1. Cu (111), bare, reaction Ru(tmm)(CO)3 → Ru(tmm)(CO)2* + CO* (Ru(tmm)(CO)3 = tricarbonyl(trimethylenemethane)ruthenium) at a full inhibitor layer of aniline (bound by aniline → C6H6N* + ½ H2; 5.4 per nm²), 1.48 nm² cell: r2SCAN+rVV10 (remark: a surface atom is drawn up, over an unknown barrier; an unconfirmed saddle) QTAIM charge of the reacting Cu atom at the transition state 0.61 e, QTAIM charge of the reacting Ru atom at the transition state 0.75 e, QTAIM charge of the reacting C atom at the transition state 1.02 e